DFT results

| compound | system | theory | remark | ZPE-uncorrected overall barrier [eV] |
|---|---|---|---|---|
| inward diffusion of N at the stepped Mo(321) surface | the most weakly bound atom of an adsorbed layer of 10.8 N atoms/nm² (6 per cell), with the others left on the surface, from its most stable site up to 2.15 Å deep to that 2.15 to 4.3 Å deep | RPBE on rescaled rev-vdW-DF2 geometries | not checked against measurements; metastable, as a structure with another adatom moved lies lower; a whole plane shifted sideways, so it may depend on the slab's size | 1.73 |